Simulation summary

180° domain wall on (100) in ferroelectric orthorhombic Pca2_1 HfO₂ with Sc substituted for Hf at the wall, with the tetragonal pattern reversed and the polar layers in register, charge -1, defect at (0, 0, 0) of the non-polar parent's cell, one defect per 51 Å² of wall, wall moving with oxygen crossing the cation plane by r2SCAN+rVV10 (remark: not checked against measurements; uncorrected for its images' field, which can attract the wall) → domain-wall step barrier through the defect, easier direction 0.052 eV, energy barrier for the domain wall to step through the defect in the harder direction 0.199 eV, overall barrier to wall passage through the defect, lower-barrier direction 0.203 eV, maximum cumulative energy rise as the domain wall passes the defect, harder direction 0.206 eV
adsorbate-free (111) surface of CoSi₂ with Si/Co/Si as its top three atomic layers, C atom (bonded to 2 H, and to Si and Co of the surface) of intact adsorbed CH2, areal coverage of 0.91 per square nanometer by r2SCAN ΔSCF on r2SCAN+rVV10 geometries (remark: its lab check passed, but had no case like this) → C 1s core-level binding energy relative to E_F (calibrated against one experimental peak) 282.40 eV
Si dangling bond (backed by two Si and one O) with added F near the interface of HfO2/SiO2 on Si(001), d = 0.6 Å into Si, interface 1: upper Si(001)/SiO₂ by DFT-r2SCAN (remark: one site in one model; the site was built around H, so may be tight; a lower structure may be missing; not checked against measurements) → defect binding energy (positive if binding is favorable) relative to F_i placed 6.5 Å inside the Si, with the Fermi energy at the VBM of Si 2.78 eV, binding energy relative to interstitial F at a depth of 6.5 Å in the Si (positive if bound) with the Fermi level at Si midgap 3.28 eV, binding energy with respect to the fluorine interstitial 6.5 Å deep in the silicon (positive when bound) for a Fermi level at the silicon conduction band edge 3.37 eV
H₂S on amorphous Si₃N₄ (4.3 F and 4.3 NH per nm²), molecular adsorption, coverage 0.86 nm⁻² by rev-vdW-DF2//r2SCAN+rVV10 (remark: not checked against measurements; one small patch, and a learned potential made the glass; the surface is metastable, as it has a lower form) → adsorption energy, negative when adsorption is favourable -0.40 eV
NiAl (nickel monoaluminide) [No. 221], Al-site Cl by DFT-r2SCAN (remark: not checked against measurements) → formation energy above that of the most favorable Cl site, at the Ni-rich extreme where the formation energy of a native defect falls to zero 0.00 eV, formation energy above that of the most favorable Cl site, at the Al-rich extreme where the formation energy of a native defect falls to zero 1.15 eV, defect formation energy relative to the lowest-energy Cl site, with chemical potentials halfway between their extremes 0.13 eV
ZnCl2 adsorbed on amorphous InGaZnO4 with 6.9 OH per nm², coverage 0.86 per nm², intact by rev-vdW-DF2//r2SCAN+rVV10 (remark: not checked against measurements; one small patch, and a learned potential made the glass; the surface is metastable, as it has a lower form; a bond of the surface opens) → adsorption energy, negative when adsorption is favourable -1.78 eV
α-cristobalite SiO2(101) with 4.9 single silanols per nm², reaction O-Si(nPr)(OMe)2* + H2O → O-Si(OH)(OMe)2* + C3H8 (co-reactant's ligand exchange; following O-H* + Si(nPr)(OMe)3 → O-Si(nPr)(OMe)2* + MeOH; the grafted Si is bonded to one O of the surface), 1.63 nm² cell by transition-state theory on rev-vdW-DF2//r2SCAN+rVV10 (remark: r2SCAN+rVV10 missed its lab check on barriers; a higher saddle may lie on the way) → log10[k(300 °C)/s⁻¹], starting from the adsorbed state -6.5, log10[k(400 °C)/s⁻¹], starting from the adsorbed state -3.7
monoclinic HfO2 [P21/c], S on O's site next to Sr on Hf's site, charge +4, at a 3-fold site of O, C1 symmetry, local vibrational mode: the 2nd highest of 3, mainly a stretch of O-S by HSE06 at r2SCAN's lattice (remark: its lab check passed, but had no case like this) → ν_harm 948 cm⁻¹
S/h-BN (one atom on a pristine free-standing monolayer), at the penetration transition state by HSE06-D3(BJ) on r2SCAN+rVV10 geometries (remark: bonds of the sheet break open) → theoretical band gap at Γ for a periodic sheet of 72 atoms 3.30 eV
OH-terminated amorphous Al₂O₃ (7.2 OH nm⁻²), Cl atom (bonded to Al; accepting an H bond from O; one of 2 alike) of intact adsorbed AlMeCl2, areal coverage of 0.90 per square nanometer by r2SCAN on r2SCAN+rVV10 geometries (remark: one small patch, and a learned potential made the glass; the surface is metastable, as it has a lower form) → initial-state Bader charge of Cl (no core hole) -0.81 e, Cl Bader charge (core-hole state, incl. hole charge) 0.01 e, number of electrons gained by the adsorbate on core-hole formation from Bader analysis, which overestimates the charge transfer 0.10, range (max − min) of Cl 2p3/2 shifts over like atoms in the initial-state approximation 0.08 eV
Cu (copper) [No. 225], decohesion at a (111) layer of iridium atoms substituting for copper, iridium sheet concentration 4.52/nm², equivalent to 1 in every 4 primitive planar cells, neutral supercell, split at an interlayer distance of 2.06 Å by RPBE on rescaled r2SCAN geometries (remark: not checked against measurements) → W_sep(with Ir) − W_sep(pure) per Ir atom for rigid cleavage 0.38 eV, rigid-block cohesive strength estimated at the separation of maximum traction in r2SCAN 20.4 GPa, relative change in peak traction compared with the pure crystal, estimated at the r2SCAN peak opening 17.5 %
rutile tin dioxide [No. 136], Mg interstitial by DD-RSH-CAM (remark: a further charge may be stable; a lower state may be missing; this method missed its lab check) → maximum stable charge state 2 e, lowest stable charge state 0.00 e
gaseous GeCl2(NHMe2), name: dichloro(dimethylamine)germanium by PBE0-D3(BJ)//ωB97X-D3(BJ) (remark: not checked against measurements) → vertical ionization energy 8.83 eV, adiabatic ionization energy 8.23 eV, adiabatic electron affinity (AEA) with the anion as a loose complex of fragments 0.69 eV, vertical electron detachment energy of the weakly bound anionic fragment complex 2.80 eV
HfZrO₄ (HZO) [No. 7], pair made of Hf-site Si and a H interstitial, polar orthorhombic phase, Hf and Zr in alternate (001) planes, charge +1, C1 symmetry, local vibrational mode: the highest of 2, mainly a stretch of O-H by DFT-r2SCAN (remark: the structure may be metastable in r2SCAN) → change in harmonic wavenumber upon deuteration at the defect's H site -959.7 cm⁻¹, ratio of harmonic wavenumbers before and after replacing the H atom in the defect with deuterium 1.375, harmonic wavenumber shift Δν for ¹⁸O-for-¹⁶O substitution at one oxygen atom 0.98 Å from the defect's hydrogen -10.9 cm⁻¹
gaseous YCl3(NHMe2)⁺, doublet, in loosely held pieces, cation of: trichloro(dimethylamine)yttrium by ωB97X-D3(BJ) → d_min(Y–Cl) 2.391 angstrom, Y–N interatomic distance 4.003 angstrom
surface reaction MoH₂_ads → MoH_ads + H_ads on single-crystal Mo(321) by harmonic transition-state theory on optB88-vdW//rev-vdW-DF2 (remark: the same calculation in rev-vdW-DF2 missed its lab check on barriers) → decadic logarithm of the forward rate coefficient in s⁻¹ at 200 °C 11.5, decadic logarithm of the forward rate coefficient in s⁻¹ at 300 °C 11.8, decadic logarithm of the forward rate coefficient in s⁻¹ at 400 °C 12.0, log10 of the reverse rate constant in s⁻¹ at 300 °C, per site at unit coverages 10.3
amorphous In-Zn oxide (In:Zn = 1:3), In atom (neighbours O at 2.11, 2.14, 2.15, 2.19 and 2.23 Å; nearest metal Zn at 3.05 Å; 1.65 Å from the defect) at an O vacancy (charge +2; the missing O was bonded to 2 In and 2 Zn; nearest metals In at 1.6 Å, Zn at 2.8 Å, In at 2.8 Å, Zn at 3.2 Å and Zn at 3.2 Å) by LAK ΔSCF on r2SCAN geometries (remark: not checked against measurements; a learned potential made the glass; includes a lasting rearrangement of the glass; without the cell's charged background, about 0.2 eV higher per unit of positive charge) → In 3d core-level binding energy shift relative to the In average in the defect-free film 0.58 eV
cymene adsorbed on Ru(10-11), cymene: p-cymene by optB88-vdW//rev-vdW-DF2 (remark: the same calculation in rev-vdW-DF2 missed its lab check on binding energies) → ΔG_ads (harmonic approximation, 200 °C, 10 Pa) -1.38 eV, ΔG_ads (harmonic approximation, 300 °C, 10 Pa) -1.07 eV, ΔG_ads (harmonic approximation, 400 °C, 10 Pa) -0.76 eV
gas-phase reaction [ZnCl(NEt2)]2 → 2 ZnCl(NEt2) by a collision-limit estimate on CCSD(T)//PBE0-D3(BJ) (remark: not checked against measurements) → log10 of the upper limit to the high-pressure-limit rate constant (s⁻¹) at 200 °C -1.6, log10 of the upper limit to the high-pressure-limit rate constant (s⁻¹) at 300 °C 2.1, log10 of the upper limit to the high-pressure-limit rate constant (s⁻¹) at 400 °C 4.7
YSn₂ [No. 63], relaxed using the r2SCAN functional, c the shortest axis and b the longest by DFT-r2SCAN → v_F (Fermi-surface average) 8.47 ×10⁵ m/s
diamond cubic Si [Fd-3m], Sb on Si's site next to interstitial Cl, net spin 0 μB at charge +2 and 1 μB at charge +1 by DD-r2SCAN (remark: one charge is never the lowest (negative U); the pair isn't bound at some charges) → configuration coordinate displacement ΔQ for the +2/+1 transition 2.16 amu^½ Å, largest atom displacement on changing charge state, +2/+1 0.33 angstrom
Si–N bond cleavage by aqueous HF₂⁻ in the silicon nitride cluster model Si(NH₂)₂(OH)-NHSiH₃, 3 additional explicit water molecules, 1 M etchant, associative pathway, not the lowest path found by DLPNO-CCSD(T)/CBS//B3LYP-D4 plus ωB97M-V/SMD solvation (remark: this method missed its lab check; ωB97M-V's Si-N barriers are far below those from measured etch rates) → activation free energy at 25 °C (largest rise from the reactants or any earlier minimum) 93.7 kJ/mol
monoclinic ZrO₂ of space group P21/c doped with Gd (12.5% of cation sites) and Ti (6.25% of cation sites), compensated by vacancies on 3.12% of O sites, cell and ions relaxed to zero stress, single Zr₂₆Gd₄Ti₂O₆₂ SQS cell by DFT (LDA) → mean static dielectric constant at fixed strain 20.2, lowest eigenvalue of the clamped static dielectric tensor 16.5, intermediate principal clamped static permittivity ε^S 20.8, largest principal static ε_r at constant strain 23.2
Si(001)-(2×1), otherwise clean, 1 subsurface Ge atom under the site, reaction SiH2* → SiH* + H* (decomposition of an adsorbed fragment; the group's H moves to a surface Si atom that is two bonds from its site) bridging the two atoms of one dimer (Si and Si), 2.36 nm² surface cell by transition-state theory on rev-vdW-DF2//r2SCAN+rVV10 (remark: r2SCAN+rVV10 missed its lab check on barriers; the path was followed in a higher electronic state) → log10 of the rate coefficient for crossing the barrier, in s⁻¹, at 400 °C 6.2, log10 of the rate coefficient for crossing the barrier, in s⁻¹, at 600 °C 7.7, log10 of the rate coefficient for crossing the barrier, in s⁻¹, at 800 °C 8.7, log10 of the rate coefficient for crossing the barrier, in s⁻¹, at 1000 °C 9.4
product adduct in the gas-phase ligand-exchange reaction of In(CH₃)₃ with Al(C₂H₅)₃ to give In(C₂H₅)(CH₃)₂ and Al(C₂H₅)₂(CH₃), singlet state by ωB97X-D3(BJ) → d(In–C) for the bond broken by the reaction 4.26 angstrom, In–C Mayer BO (bond cleaved in the reaction) 0.00, d(Al–C) for the bond broken by the reaction 3.88 angstrom, Al–C Mayer BO (bond cleaved in the reaction) 0.00, In–C distance (bond formed in the reaction) 2.15 angstrom, In-C MBO (bond formed on reaction) 1.03
TiBr₄* + AlH₂* -> AlH₂Br* + TiBr₃* on Al-terminated Al₃Ti (110) by RPBE//rev-vdW-DF2 (remark: the program warned about an electronic state) → activation energy relative to the separately adsorbed reactants 0.21 eV
reactant complex of the gas-phase ligand exchange MoH2Cp2 + Al(CH3)3 → MoH(CH3)Cp2 + AlH(CH3)2, singlet state by r2SCAN-D4//ωB97X-D3(BJ) (remark: not checked against measurements) → H_rel (298 K, separated reactants as zero) -69.7 kJ/mol
bare TiN(100), isopropanol adsorbed, 1.16 nm² cell by r2SCAN+rVV10 (remark: not checked against measurements; its electronic state is in doubt) → adsorption energy for molecular (undissociated) adsorption, negative if favourable -0.95 eV
gas-phase ion-pair formation e⁻ + Zr(vinyl)Cl3 → ZrCl3⁻ + C2H3⁺ + e⁻ by CCSD(T)//ωB97X-D3(BJ) (remark: not checked against measurements; a ground state's spin is unsure) → reaction threshold energy from thermochemistry at 0 K 10.57 eV
free-standing rutile (P42/mnm) GeO₂(110) slab with 4 cation layers, 2×1 supercell, 5 H₂O adsorbed on each surface per 36 Å² cell by r2SCAN+rVV10 (remark: this method missed its lab check) → surface formation energy (mean of both faces, relative to the crystal and free H2O at 0 K) -0.98 J/m^2, mean H₂O uptake energy per molecule, relative to the adsorbate-free film (negative if downhill) -1.075 eV
single hydrogen atom at an oxygen vacancy site in amorphous In-Ga-Zn oxide, cation ratio In:Ga:Zn = 2:1:2, q = +1, d(H–In) = 1.83 Å, 2.10 Å, d_min(H···O) = 2.75 Å by DFT-r2SCAN (remark: a learned potential made the glass; this method's wavenumbers just missed their lab check) → highest hydrogen mode frequency, harmonic 1467 cm⁻¹, Bader charge of H -0.46 e
Si₂N₂O (disilicon dinitride oxide) [No. 36], pair made of antisite N on the O sublattice and antisite N on the O sublattice, charge +2, C1 but nearly Cs symmetry, local vibrational mode: the 2nd highest of 2, in a phonon gap by DFT-r2SCAN (remark: its lab check passed, but had no case like this) → ν_harm 843 cm⁻¹, harmonic frequency with ¹⁵N substituted for ¹⁴N at both N atoms of the defect 817 cm⁻¹